First-principles data

Calculations on substitutional sulfur complexed with substitutional tin in diamond-cubic germanium (total magnetic moment 1 μB for q = +1 and 0 μB for q = 0) with DD-r2SCAN (remark: it has rearranged away from the named sites) yield a transition level above valence band (+1/0) of 0.45 eV and a transition level below conduction band (+1/0) of 0.26 eV.
With r2SCAN+rVV10//rev-vdW-DF2, we obtain for the reaction CH3OH* → CH3O* + H* on Rh(111) precovered with 2.5 Me-amd per nm² (1.57 nm² cell, Me-amd: N,N'-dimethylacetamidinate) (remark: the same calculation in rev-vdW-DF2 missed its lab check on clean surfaces' barriers; the slab's lower magnetic state isn't used; it binds differently on the clean surface; the clean surface's cell may differ in width) an energy of the transition state less that on the clean surface, both relative to the gas of -0.16 eV.
Calculations on a Cl atom (in Cl3Ti; bonded to Ti) of the adsorbed product of the step TiCl4 → TiCl3* + Cl* on O-covered W(110) (0.50 ML, threefold sites, 2×1) (at a coverage of 0.88/nm²) with r2SCAN+rVV10 (remark: the product may have lower forms) yield a bond length Cl-Ti of 2.22 Å and a height above the adsorbate-free surface's top heavy atom of 3.3 Å.
Calculations on a Cl atom (bonded to Si) of intact adsorbed SiHCl3 on hydroxylated (-111) surface of monoclinic ZrO2 with 4.5 bridging OH groups per nm² (at a coverage of 0.75/nm²) with r2SCAN on r2SCAN+rVV10 geometries (remark: at best metastable, as a reacted form is lower; a bond of the surface opens) yield a Bader charge of Cl (ground state) of -0.76 e, a Bader charge of Cl (with the core hole, counting its charge) of 0.02 e and an adsorbate's gain of Bader electrons with the core hole (which overstates the charge transfer) of 0.18.
With r2SCAN+rVV10, we obtain for a surface O atom (bonded to Ir, and to Mo of the adsorbate; 0.9 Å above the adsorbate-free surface's top heavy atom) beside reacted MoOCl4 (split into Cl3MoO (on Ir and O) and Cl (on Ir)) on (2×2) phase of fcc-site O on Ir(111) at 1/4 ML coverage (at a coverage of 0.98/nm²) (remark: other products may be lower) a bond length O-Ir of 2.08 Å and a bond length O-Mo (to the adsorbate) of 1.76 Å.
Calculations on strontium substituting for gallium in luzonite Ga3AlAs4 (P-43m) (chemically ordered alloy, elemental reservoirs (Δμi = 0 for all species)) with r2SCAN with HSE06 band edges (remark: not converged with the cell's size; not checked against measurements) yield a formation energy with Fermi level in mid gap of 0.92 eV and a most stable charge with Fermi level in mid gap of -1 e.
Calculations on germanium substituting for gallium complexed with nitrogen substituting for oxygen in monoclinic gallia (ground-state structure at each charge state q) with hybrid DFT (HSE06) (remark: not checked against measurements) yield a lowest principal value of the elastic dipole (positive if it expands the crystal) (charge 0) of -0.2 eV, a middle principal value of the elastic dipole (positive if it expands the crystal) (charge 0) of 0.1 eV and a highest principal value of the elastic dipole (positive if it expands the crystal) (charge 0) of 2.6 eV.
Calculations on the elementary step Si3H8* → SiH3SiHSiH3* + H* on RuSi(110) (CsCl structure, Ru/Si termination) precovered with 12.3 O nm⁻² (lateral cell area: 0.97 nm²) with harmonic transition-state theory on RPBE//rev-vdW-DF2 (remark: the surface itself rearranges; the layer rearranges into a lower form than its reference; an adsorbed state may be short-lived; it may split as it lands; the layer has a lower arrangement that the search missed; the barrier may be too high, as the path starts above the reactants' lowest state; counts from the reactant's rearranged layer; the top may be too high, as its layer is in a higher form than the reactant's; the search may have missed a lower arrangement of the layer; may include a further rebuilding of the surface; a lower path, on which other bonds change too, may exist; the reactant is unbound in this method, so this means little) yield a log10 of the forward rate constant in s⁻¹ (200 °C) of 2.2, a log10 of the forward rate constant in s⁻¹ (300 °C) of 3.8 and a log10 of the forward rate constant in s⁻¹ (400 °C) of 5.0.